Simulation summary

* Ru(0001)-(2×2) with 0.25 ML of O in hcp sites, Si atom (in H4NSi3; bonded to 2 H and N, and to Ru of the surface) of reacted trisilylamine (split into H4NSi3 (on O and Ru) and 5 × H (on Ru)), adsorbate coverage of 0.99 per nm²: RPBE ΔSCF on r²SCAN+rVV10 geometries (remark: its lab check passed, but had no case like this; other products may be lower) binding energy of the Si 2p3/2 photoemission line (zero at the Fermi level, calibrated using one measured line) 99.68 eV
* pristine Ir(111), N atom (bonded to 2 C and Zr; one of 2 alike) of intact adsorbed Zr(NMe2)4, adsorbate coverage of 0.98 per nm²: RPBE ΔSCF on r²SCAN+rVV10 geometries (remark: not checked against measurements) shift in nitrogen 1s binding energy from that of nitrogen bonded to 2 C and Zr in gaseous tetrakis(dimethylamino)zirconium, after addition of the adsorbate-free surface's work function -0.02 eV
* bare Mo(110) surface, inhibitor layer of chlorotrimethylsilane (bound by SiMe3Cl → SiC3H9* + Cl*), 1.54 nm² slab cell, inhibitor loading 0.7 molecules/nm²: r²SCAN+rVV10 (remark: its electronic state is in doubt) van der Waals surface coverage 0.28, maximum opening diameter 7.9 Å, average layer height above the surface, taken at the molecules' uppermost atoms 3.5 Å
* hydroxylated anatase TiO₂(001) at a terminal OH coverage of 4.7 nm⁻², C atom (bonded to H, O and 2 C) of intact adsorbed iPrOH, adsorbate coverage of 0.78 per nm²: r²SCAN on r²SCAN+rVV10 geometries (remark: the real surface's full reconstruction is left out) Bader atomic charge q(C) in the electronic ground state 0.52 e, Bader charge of C with the core hole (hole charge included) -0.62 e, Bader electrons gained by the adsorbate upon core-hole creation (overestimates the charge transfer) 0.12
* bare amorphous InGaZnO4, etch step (*Cl)2(*OH)3InCl → the surface without it + InCl3(g) (InCl3 leaving; once the site has reacted with 3 HCl), 1.16 nm² cell: r²SCAN+rVV10 (remark: not checked against measurements; one patch of a glass that a learned potential made) overall reaction energy to the desorbed products 2.40 eV
* Ga₂O₃ with an amorphous structure, O atom (of those within 4 Å) whose 1s level changes most at an O vacancy (charge 0): LAK with a full core hole on r²SCAN geometries (remark: such values missed their lab check; a learned potential made the glass; some sites include a lasting rearrangement of the glass) shift of the intensity-weighted mean energy of the oxygen K-edge absorption from the same atom's defect-free value, averaged across 17 sites -0.11 eV, defect-induced shift of the O K-edge XAS centroid for the same atom (lowest of 17 sites) -0.48 eV, first-moment (centroid) shift ΔE of the O K-edge absorption versus the same atom in the defect-free host, highest of 17 sites 0.28 eV, spread (1 s.d.) of the shift in the centre of gravity of the O K-edge absorption among 17 sites 0.21 eV, shift of the centroid of the O K-edge absorption (relative to the same atom without the defect, mean over the 12 sites where it's bonded to 3 Ga) -0.07 eV, shift of the centroid of the O K-edge absorption (relative to the same atom without the defect, mean over the 3 sites where it's bonded to 4 Ga) -0.10 eV
* vacuum-separated HfO₂ (001) slab containing 6 cation planes and constructed from the tetragonal structure (space group P42/nmc), clean surfaces, relaxed under symmetry constraints at biaxial strain ε = +3%, indices of the 3.6 × 3.6 × 5.2 Å bulk cell: PBEsol on r²SCAN+rVV10 geometries (remark: not checked against measurements; keeps its phase only while its symmetry is held) E_surf (mean of both faces, relative to the equally strained crystal) 1.44 J m⁻², E_rel (ref. bulk m-phase, P21/c, at zero strain) 645.8 meV per cation, absolute electrostatic potential energy difference between the vacuum regions on either side of the slab 0.00 eV
* gas-phase dissociative electron attachment e⁻ + n-C3F7 → C2F5 + CF2⁻, parent molecule: heptafluoropropyl radical: B2GP-PLYP-D3(BJ)//ωB97X-D3(BJ) (remark: not checked against measurements) thermochemical onset at 0 K 2.05 eV
* Ag-for-Sn substitution in a freestanding monolayer of SnO: rev-vdW-DF2 (remark: a lower bound, as the guest's own compounds aren't counted; not checked against measurements) E_f (q = 0, Sn-rich, μ_Ag = μ(fcc Ag)) 3.16 eV, E_f (q = 0, O-rich, μ_Ag = μ(fcc Ag)) 0.54 eV
* cleavage of the Si-O bond in the hydrogen silsesquioxane model cluster SiH(OH)₂-OSiH₃ by aqueous HF₂⁻, 3 added explicit waters, c(etchant) = 1 mol/L, along the associative path: LC-ωPBE-D3(BJ)/SMD//B3LYP-D4 (remark: this method missed its lab check) G(reactant complex) − G(separated reactants) at 25 °C 14.6 kJ mol⁻¹, ΔG of TS1 for Si-F bond formation at 25 °C with respect to the separate reactants 45.1 kJ mol⁻¹, relative Gibbs energy of the intermediate adduct (25 °C, separated reactants taken as zero) 32.2 kJ mol⁻¹, ΔG(separated reactants → TS2) for Si–O bond cleavage with transfer of hydrogen at 25 °C 38.8 kJ mol⁻¹, ΔG of the product complex vs. separated reactants (25 °C) 14.8 kJ mol⁻¹
* gaseous SnH(NH2), name: amidohydridotin: ωB97X-D3(BJ) Hirshfeld partial charge on tin 0.30 e, Hirshfeld partial charge on the terminal hydrogen bound to the central tin -0.14 e, Hirshfeld partial charge on the amido ligand -0.16 e
* amorphous indium gallium zinc oxide with an atomic ratio of In:Ga:Zn = 2:1:2, Zn atom (bonded to 4 O; 3.57 Å from the defect) at an O vacancy (charge +2; the missing O was bonded to 1 In and 2 Ga; nearest metals Ga at 2.6 Å, In at 2.7 Å, Ga at 2.8 Å, Zn at 3.3 Å and Ga at 3.3 Å): LAK on r²SCAN geometries (remark: such values missed their lab check; a learned potential made the glass) electric quadrupole interaction constant C_Q(⁶⁷Zn) -11.0 MHz